DFT results

At the GGA-PBEsol level, rhombohedral KErO₂ [R-3m] (-0.8% [0001] uniaxial strain) (remark: doubtful: the run may have ended in a false, metastable or unconverged electronic or spin state) shows an electronic density of states near the Fermi level (within about 0.2 eV) of 1.730 states/eV per atom, an average v_F of 0.265 10⁵ m/s and a spin polarisation in the vicinity of the Fermi level of -100 %.